Simulation summary

ScZrNiRu in Pmmm, No. 47 by r2SCAN => unscreened plasma energy of the conduction electrons 5.27 eV, lowest plasmon excitation energy 13.08 eV, solar energy absorption of an opaque layer 45 %, fraction of daylight transmitted by a 10-nm-thick film 28 %, hyperbolic bandwidth 0.00 eV, average interband ε₂ between 800 and 2500 nm 23
Al$_2$P$_4$S$_{13}$ in P$\bar{1}$, No. 2 by r2SCAN+rVV10 => Bader partial charge averaged over Al sites 2.36 e, Bader partial charge averaged over P sites 1.58 e, Bader partial charge averaged over S sites -0.85 e